Formula  Symmetry  Case  Method  Result
InGaS2  I4/mcm  -  SCAN  mean density of states in a window of roughly ±0.4 eV centred on EF 0.112 states/eV per atom
γ-titanium monoaluminide  -  Rh replacing Ti, with 6.25% rhodium  DFT (PBEsol)  mean density of states in a window of roughly ±0.4 eV centred on EF 0.884 states/eV per atom
CaMgAu2  P4/mmm, No. 123  -  optB88-vdW  mean density of states in a window of roughly ±0.4 eV centred on EF 0.392 states/eV per atom
ordered Hf0.75Ti0.25Al2  R3m, No. 160  Nb replacing Hf (next to 12 Al, 1 Hf and 3 Ti), 1 of 12 replaced  TM  mean density of states in a window of roughly ±0.4 eV centred on EF 0.444 states/eV per atom
MgRuCoSi  F-43m, No. 216  neutral Si antisite on the Mg site, supercell of 32 atoms  DFT (PBEsol)  mean density of states in a window of roughly ±0.4 eV centred on EF 0.497 states/eV per atom
Sc2NiIn  P4/mmm, No. 123  neutral Sc self-interstitial, supercell of 32 atoms  SOGGA11  mean density of states in a window of roughly ±0.4 eV centred on EF 0.679 states/eV per atom
Ba2PtPd3Ga4  C222, No. 21  -  r2SCAN meta-GGA  mean density of states in a window of roughly ±0.4 eV centred on EF 0.502 states/eV per atom
Ru2Co4PtGeSi4  I4mm  -  r2SCAN meta-GGA  mean density of states in a window of roughly ±0.4 eV centred on EF 0.415 states/eV per atom; spin polarization P close to the Fermi level 3.30 %; maximum atom-resolved spin moment 0.943 μ_B